Calculated properties

P2Se (P21/m) was studied in r2SCAN+D3(BJ) (remark: doubtful: the gap is so narrow that the bands may be inverted), where its electron effective mass equals 0.21 m_e.

Na2AgTlBr6 (R3, rhombohedral) was studied in GAM, where its electron effective mass equals 0.40 m_e.

ordered Ga0.2Al0.8Sb (I-4m2, tetragonal) was studied in TASK, where its electron effective mass equals 0.21 m_e.

Mg5Zn2O7 (I4/mmm, tetragonal) was studied in DFT (r2SCAN), where its electron effective mass equals 0.34 m_e.

Mg3Zn3S2Te4 (P3m1, trigonal) was studied in DFT (r2SCAN), where its electron effective mass equals 0.26 m_e.

MgBi2S6 (C2/m) was studied in DFT (PBEsol) (remark: doubtful), where its electron effective mass equals 0.33 m_e.

Li2HfWO6 (R-3, rhombohedral) was studied in hybrid DFT (HSE06), where its electron effective mass equals 0.68 m_e.

Within r2SCAN+D3(BJ)-ATM, Mg2GeO4 (I-42d, tetragonal) is found to have an electron effective mass of 0.37 m_e.

Ba3HfSn2O9 (P-3m1, trigonal) was studied in DFT (PBEsol), where its electron effective mass equals 0.30 m_e.

Within vdW-DF-cx, AlB4N5 (I-4m2, tetragonal) is found to have an electron effective mass of 0.50 m_e.

Cu2AgC3N3S3 (Cm, monoclinic) was studied in DFT (PBEsol), where its electron effective mass equals 0.57 m_e.

SrAs2Se4 (P1) was studied in DFT (PBEsol), where its electron effective mass equals 0.27 m_e.

Ca2GeO4 (Fddd) was studied in DFT (r2SCAN), where its electron effective mass equals 0.43 m_e.

Within mBEEF, Ag3TaS2Te2 (C2, monoclinic) (remark: doubtful) is found to have an electron effective mass of 0.41 m_e.

Within rSCAN, LiNbPtCd (F-43m, cubic) is found to have an electron effective mass of 0.45 m_e.

Within r2SCAN+D3(BJ), PoSe2 (C2/m, monoclinic) (remark: doubtful) is found to have an electron effective mass of 0.18 m_e.